{"compound": "reaction Ru(cymene)(tmm)* + O* → Ru(cyclo[C(CH(CH3)2)CHCHC(CH2)CHCH])(tmm)* + OH* on Ru(0001)", "system": "cymene: p-cymene, tmm: trimethylenemethane", "method": "rev-vdW-DF2", "d_TS(C-H), breaking bond [Å]": 1.46, "TS H···O distance (bond formation) [Å]": 1.26, "magnitude of the imaginary frequency at the transition state in the rigid-slab approximation [1/cm]": 1420, "q_ads(TS), net Bader charge [e]": -0.87, "change in forward activation energy on including zero-point energy [eV]": -0.15}
{"compound": "surface reaction CH3CH2C(O)CCCHCHCH(ads) + O(ads) → CH3CH2C(O)CCCHCHC(ads) + OH(ads) on Mo(321)", "method": "rev-vdW-DF2", "d_TS(C-H), breaking bond [Å]": 1.58, "TS H···O distance (bond formation) [Å]": 1.29, "magnitude of the imaginary frequency at the transition state in the rigid-slab approximation [1/cm]": 1613, "q_ads(TS), net Bader charge [e]": -3.44, "change in forward activation energy on including zero-point energy [eV]": -0.11}
{"compound": "reaction Rh(Cp)* + O* → Rh(cyclo[CCHCHCHCH])* + OH* on Rh(111)", "method": "rev-vdW-DF2", "d_TS(C-H), breaking bond [Å]": 1.40, "TS H···O distance (bond formation) [Å]": 1.23, "magnitude of the imaginary frequency at the transition state in the rigid-slab approximation [1/cm]": 1432, "q_ads(TS), net Bader charge [e]": -0.46, "change in forward activation energy on including zero-point energy [eV]": -0.19}
{"compound": "decomposition of surface-bound CHCH(CH)O to surface-bound CHCH(C)O and hydrogen adatom on Ir(211)", "method": "rev-vdW-DF2", "d_TS(C-H), breaking bond [Å]": 1.51, "magnitude of the imaginary frequency at the transition state in the rigid-slab approximation [1/cm]": 788, "q_ads(TS), net Bader charge [e]": -0.83, "change in forward activation energy on including zero-point energy [eV]": -0.16}
{"compound": "the reaction CH3CH2C* → CH3CHC* + H* on Al-terminated θ-CuAl2(001)", "method": "rev-vdW-DF2", "remark": "the surface itself rearranges", "d_TS(C-H), breaking bond [Å]": 1.81, "magnitude of the imaginary frequency at the transition state in the rigid-slab approximation [1/cm]": 581, "q_ads(TS), net Bader charge [e]": -2.25, "change in forward activation energy on including zero-point energy [eV]": -0.19}